| Compound | Space group | observed | Theory | Ionisation energy [eV] |
|---|---|---|---|---|
| (100) Ba₄In₆O₁₃ surface | Iba2, No. 45 | - | r2SCAN meta-GGA | 5.51 |
| (010) YInSe₃ surface | Cmc2₁, No. 36 | - | r²SCAN+rVV10 | 6.61 |
| (100) LuAsO₄ surface | I4₁/amd, No. 141 | - | r2SCAN meta-GGA | 7.87 |
| (0001) ZnGeTeO₆ surface | P312, No. 149 | - | r2SCAN meta-GGA | 7.90 |
| (110) zinc-blende AlAs surface | - | AlAs (F-43m): ionisation energy = 6 eV | r²SCAN+rVV10 | 5.63 |
| (100) Sb₂TeSe₂ surface | C2/m, No. 12 | - | r²SCAN+rVV10 | 5.11 |
| (311̄) Ca₂Ge₃O₈ surface | C2/m, No. 12 | - | r2SCAN meta-GGA | 6.77 |
| (100) Bi₂SeS₂ surface | Pnma, No. 62 | - | r²SCAN+rVV10 | 5.71 |